First-principles data

Q: What does optB88-vdW give for ordered Mg0.5Zn0.5O [No. 123] (-1.5% uniaxial deformation along [110])?
A: The energy relative to the unstrained cell is 1.610 meV/atom and the uniaxial stress, positive in tension is -3.635 GPa.

Task: estimate the r2SCAN result for TaLi7O6 [No. 146] (ε = +2.4% along [0001], all other strain components zero).
Answer: energy relative to the unstrained cell 3.053 meV/atom and uniaxial stress, positive in tension 4.345 GPa

Task: estimate the PBEsol result for TaTiLaO6 [No. 163] (+0.5% equibiaxial strain in (0001)).
Answer: energy relative to the unstrained cell 0.629 meV/atom and mean in-plane stress, positive in tension 1.510 GPa

Task: estimate the PET-OMat-S (machine-learned potential) result for HgCd2Mg2Te5 [No. 160] (-1.2% equibiaxial strain in (0001)).
Answer: energy relative to the unstrained cell 2.119 meV/atom and mean in-plane stress, positive in tension -0.778 GPa

Task: estimate the PBEsol result for HfRb2Cl2I4 [No. 12] (ε = +1% along [100], all other strain components zero).
Answer: energy relative to the unstrained cell 0.250 meV/atom and uniaxial stress, positive in tension 0.217 GPa

Q: What does PBEsol give for GaBNP [No. 156] (-1.5% equibiaxial strain in (10-10))?
A: The energy relative to the unstrained cell is 7.564 meV/atom and the mean in-plane stress, positive in tension is -6.704 GPa.

Task: estimate the r²SCAN+D3(BJ) result for stannite-type SnHgCu2Te4 (+2.25% [110]/[001] shear strain).
Answer: energy relative to the unstrained cell 1.303 meV/atom and shear stress 0.628 GPa

Task: estimate the SevenNet-0 (machine-learned potential) result for Ga3AlP4 [P-4m2] (-1.5% biaxial strain in the (001) plane).
Answer: energy relative to the unstrained cell 2.710 meV/atom and mean in-plane stress, positive in tension -1.395 GPa

Q: What does CHGNet 0.3.0 (machine-learned potential) give for rutile-type ruthenium(IV) oxide (ε = +1.5% along [100], all other strain components zero)?
A: The energy relative to the unstrained cell is 1.291 meV/atom and the uniaxial stress, positive in tension is 2.599 GPa.

Task: estimate the PET-MAD-S 1.6 (machine-learned potential) result for ordered Cd0.25Hg0.75Te [No. 38] (+1.8% [001]/[100] shear strain).
Answer: energy relative to the unstrained cell 0.642 meV/atom and shear stress 0.326 GPa

Task: estimate the LDA result for AlB2-type yttrium disilicide (+2.4% uniaxial deformation along [1-100]) (remark: doubtful).
Answer: energy relative to the unstrained cell -3.892 meV/atom

Q: What does SevenNet-l3i5 (machine-learned potential) give for tungsten(VI) oxide (WO3) [No. 221] (+1.2% equibiaxial strain in (111))?
A: The energy relative to the unstrained cell is 3.354 meV/atom and the mean in-plane stress, positive in tension is 3.099 GPa.

Task: estimate the r2SCAN result for B4PAsSb2 [No. 160] (-1% uniaxial deformation along [11-20]).
Answer: energy relative to the unstrained cell 1.271 meV/atom and uniaxial stress, positive in tension -2.680 GPa

Q: What does LDA give for diamond (carbon) (under biaxial strain of +3% in the (110) plane, other dimensions fixed)?
A: The energy relative to the unstrained cell is 37.96 meV/atom and the mean in-plane stress, positive in tension is 34.49 GPa.

Q: What does LDA give for CsH2I [No. 59] (under biaxial strain of +2.4% in the (001) plane, other dimensions fixed)?
A: The energy relative to the unstrained cell is 2.950 meV/atom and the mean in-plane stress, positive in tension is 0.664 GPa.

Task: estimate the optB88-vdW result for rutile SnO2 [P42/mnm] (-1% biaxial strain in the (100) plane).
Answer: energy relative to the unstrained cell 1.982 meV/atom and mean in-plane stress, positive in tension -2.424 GPa

Q: What does PBEsol give for ordered BeS0.5Se0.5 [No. 115] (-1% equibiaxial strain in (100))?
A: The energy relative to the unstrained cell is 2.156 meV/atom and the mean in-plane stress, positive in tension is -2.020 GPa.

Q: What does PBEsol give for ZnMgGeS4 [No. 82] (ε = +2.4% along [110], all other strain components zero)?
A: The energy relative to the unstrained cell is 2.915 meV/atom and the uniaxial stress, positive in tension is 1.797 GPa.

Q: What does PET-OMAD-S (machine-learned potential) give for tantala (Ta2O5) [No. 59] (-3% uniaxial deformation along [010]) (remark: doubtful)?
A: The energy relative to the unstrained cell is 9.486 meV/atom and the uniaxial stress, positive in tension is -7.087 GPa.

Q: What does PET-OMat-S (machine-learned potential) give for Sn2GePb5 [No. 6] (+4.5% equibiaxial strain in (001))?
A: The energy relative to the unstrained cell is 25.59 meV/atom and the mean in-plane stress, positive in tension is 2.242 GPa.

Q: What does PET-OMat-S (machine-learned potential) give for CuNiRuTa [No. 47] (-2.4% equibiaxial strain in (001))?
A: The energy relative to the unstrained cell is 20.79 meV/atom and the mean in-plane stress, positive in tension is -10.99 GPa.

Q: What does SevenNet-0 (machine-learned potential) give for RhPt5 [C2/m] (+2.4% uniaxial strain along [100])?
A: The energy relative to the unstrained cell is 2.334 meV/atom and the uniaxial stress, positive in tension is 2.044 GPa.

Q: What does r²SCAN+SOC give for InCuSSe [No. 24] (-0.75% uniaxial deformation along [001])?
A: The energy relative to the unstrained cell is 0.173 meV/atom and the uniaxial stress, positive in tension is -0.319 GPa.

Q: What does r2SCAN give for wurtzite zinc oxide (under biaxial strain of +2.4% in the (10-10) plane, other dimensions fixed)?
A: The energy relative to the unstrained cell is 13.38 meV/atom and the mean in-plane stress, positive in tension is 7.213 GPa.